Q: What does r2SCAN+rVV10 give for tetragonal HgBe₄Te₅ (mercury beryllium telluride) (I-4m2, No. 119) (temperature: 300)?
A: The maximum directional lattice thermal conductivity at 300 K from the Boltzmann transport equation with r2SCAN is 5.71 W m-1 K-1, the isotopically pure average lattice thermal conductivity at 300 K (r2SCAN, BTE) is 4.56 W m-1 K-1, the 4ph scattering rate Γ_4ph normalised by the total rate for heat-carrying modes at 300 K (BTE with r2SCAN force constants) is 14.2 %, the Λ at κ_cum/κL = 0.5 (r2SCAN phonon BTE, 300 K) is 23.3 nm, the BTE-calculated LTC along the a axis at 300 K using r2SCAN is 5.71 W m-1 K-1 and the BTE-calculated b-direction phonon thermal conductivity κph at 300 K in r2SCAN is 5.71 W m-1 K-1.

Task: estimate the r2SCAN meta-GGA result for hexagonal InAlO₃ (indium aluminum oxide) (P6₃/mmc, No. 194).
Answer: maximum directional lattice thermal conductivity at 300 K from the Boltzmann transport equation with r2SCAN 30.14 W m-1 K-1 and r2SCAN gain in phonon thermal conductivity at 300 K with all elements monoisotopic 0.2 %

Q: What does r2SCAN+rVV10 give for orthorhombic CuPdSe₂Cl (Pnma, No. 62) (temperature: 300)?
A: The maximum directional lattice thermal conductivity at 300 K from the Boltzmann transport equation with r2SCAN is 4.85 W m-1 K-1, the isotopically pure average lattice thermal conductivity at 300 K (r2SCAN, BTE) is 4.28 W m-1 K-1, the 4ph scattering rate Γ_4ph normalised by the total rate for heat-carrying modes at 300 K (BTE with r2SCAN force constants) is 9.1 %, the Λ at κ_cum/κL = 0.5 (r2SCAN phonon BTE, 300 K) is 63.1 nm, the BTE-calculated LTC along the a axis at 300 K using r2SCAN is 4.85 W m-1 K-1 and the BTE-calculated b-direction phonon thermal conductivity κph at 300 K in r2SCAN is 3.02 W m-1 K-1.

Q: What does r2SCAN meta-GGA give for CeHf7O16 (P2) (temperature: 300)?
A: The maximum directional lattice thermal conductivity at 300 K from the Boltzmann transport equation with r2SCAN is 7.20 W m-1 K-1, the isotopically pure average lattice thermal conductivity at 300 K (r2SCAN, BTE) is 5.93 W m-1 K-1, the 4ph scattering rate Γ_4ph normalised by the total rate for heat-carrying modes at 300 K (BTE with r2SCAN force constants) is 4.3 %, the Λ at κ_cum/κL = 0.5 (r2SCAN phonon BTE, 300 K) is 28.8 nm, the BTE-calculated LTC along the a axis at 300 K using r2SCAN is 7.18 W m-1 K-1 and the BTE-calculated b-direction phonon thermal conductivity κph at 300 K in r2SCAN is 3.62 W m-1 K-1.

Q: What does r2SCAN+rVV10 give for OsBeSi (I4mm) (temperature: 300)?
A: The maximum directional lattice thermal conductivity at 300 K from the Boltzmann transport equation with r2SCAN is 31.64 W m-1 K-1, the isotopically pure average lattice thermal conductivity at 300 K (r2SCAN, BTE) is 32.59 W m-1 K-1, the 4ph scattering rate Γ_4ph normalised by the total rate for heat-carrying modes at 300 K (BTE with r2SCAN force constants) is 2.0 %, the Λ at κ_cum/κL = 0.5 (r2SCAN phonon BTE, 300 K) is 80.3 nm, the BTE-calculated LTC along the a axis at 300 K using r2SCAN is 31.64 W m-1 K-1 and the BTE-calculated b-direction phonon thermal conductivity κph at 300 K in r2SCAN is 31.64 W m-1 K-1.

Task: estimate the r2SCAN meta-GGA result for tetragonal Mg₂SeS (P-4m2, No. 115) (temperature: 300).
Answer: maximum directional lattice thermal conductivity at 300 K from the Boltzmann transport equation with r2SCAN 22.41 W m-1 K-1, isotopically pure average lattice thermal conductivity at 300 K (r2SCAN, BTE) 22.35 W m-1 K-1, 4ph scattering rate Γ_4ph normalised by the total rate for heat-carrying modes at 300 K (BTE with r2SCAN force constants) 10.6 %, Λ at κ_cum/κL = 0.5 (r2SCAN phonon BTE, 300 K) 105.0 nm, BTE-calculated LTC along the a axis at 300 K using r2SCAN 22.41 W m-1 K-1 and BTE-calculated b-direction phonon thermal conductivity κph at 300 K in r2SCAN 22.41 W m-1 K-1

Task: estimate the r2SCAN+rVV10 result for ZnBeSe2 (I-42d) (temperature: 300).
Answer: maximum directional lattice thermal conductivity at 300 K from the Boltzmann transport equation with r2SCAN 18.71 W m-1 K-1, isotopically pure average lattice thermal conductivity at 300 K (r2SCAN, BTE) 19.92 W m-1 K-1, 4ph scattering rate Γ_4ph normalised by the total rate for heat-carrying modes at 300 K (BTE with r2SCAN force constants) 9.0 %, Λ at κ_cum/κL = 0.5 (r2SCAN phonon BTE, 300 K) 178.3 nm, BTE-calculated LTC along the a axis at 300 K using r2SCAN 18.71 W m-1 K-1 and BTE-calculated b-direction phonon thermal conductivity κph at 300 K in r2SCAN 18.71 W m-1 K-1

Q: What does r2SCAN meta-GGA give for orthorhombic NaRhGeO₄ (Pmmn, No. 59)?
A: The maximum directional lattice thermal conductivity at 300 K from the Boltzmann transport equation with r2SCAN is 15.56 W m-1 K-1.